Simulation summary

- CsNaPo [P4/nmm, no. 129]: HSEsol computed smallest direct gap 2.029 eV, hole mass (harmonic mean over directions) 0.789 m_e